HSE06 predicts that a silicon–silicon defect pair (SiN–SiN) in beta-N₄Si₃ (charge +1, spin 1/2, on the N site with 3 Si at a mean 1.73 Å and the N site with 3 Si at a mean 1.73 Å, about C3 symmetry, nucleus: Si with 4 Si at 2.20 to 2.43 Å, part of the defect and with the most spin) (remark: this charge is never the stable one; the isotropic part lacks core polarization) has a weakest principal silicon-29 hyperfine coupling of 8.13 MHz, a ²⁹Si principal hyperfine coupling constant (intermediate in magnitude) of 8.13 MHz and a ²⁹Si A-tensor eigenvalue of greatest magnitude of -126 MHz.

HSE06 predicts that a tin–chromium defect pair (Sn_Si–Crᵢ) in Si (charge +1, spin 5/2, about C2v symmetry, nucleus: Si with 4 Si at 2.34 to 2.36 Å, 4.54 Å from the atom with the most spin, mean of 4 alike) (remark: the isotropic part lacks core polarization) has a weakest principal silicon-29 hyperfine coupling of -2.24 MHz, a ²⁹Si principal hyperfine coupling constant (intermediate in magnitude) of -2.38 MHz and a ²⁹Si A-tensor eigenvalue of greatest magnitude of -2.94 MHz.

HSE06 predicts that interstitial vanadium (V, which isn't a vacancy) in zinc-blende SiGe (F-43m) (an ordered alloy, charge 0, spin 1/2, about C3v symmetry, nucleus: Si with 4 Ge at 2.38 to 2.42 Å and 1 V at 2.53 Å, 2.53 Å from the atom with the most spin) (remark: the ground state is unsure; the isotropic part lacks core polarization) has a weakest principal silicon-29 hyperfine coupling of 40.8 MHz, a ²⁹Si principal hyperfine coupling constant (intermediate in magnitude) of 40.8 MHz and a ²⁹Si A-tensor eigenvalue of greatest magnitude of 41.7 MHz.

HSE06 gives Rh on Si's site in 3C-SiC (F-43m) (3C polytype, charge 0, spin 1/2, about C3v symmetry, nucleus: Si with 4 C at 1.86 to 1.89 Å, 3.12 Å from the atom with the most spin, mean of 3 alike) (remark: the isotropic part lacks core polarization) a weakest principal silicon-29 hyperfine coupling of -12.7 MHz, a ²⁹Si principal hyperfine coupling constant (intermediate in magnitude) of -13.4 MHz and a ²⁹Si A-tensor eigenvalue of greatest magnitude of -17.1 MHz.

HSE06 gives a vanadium atom occupying a silicon lattice site in N₂OSi₂ (No. 36) (charge 0, spin 1/2, about C1 symmetry, nucleus: Si with 1 O at 1.62 Å and 3 N at 1.71 to 1.73 Å, 3.16 Å from the atom with the most spin) (remark: the isotropic part lacks core polarization) a weakest principal silicon-29 hyperfine coupling of -20.7 MHz, a ²⁹Si principal hyperfine coupling constant (intermediate in magnitude) of -21.2 MHz and a ²⁹Si A-tensor eigenvalue of greatest magnitude of -25.6 MHz.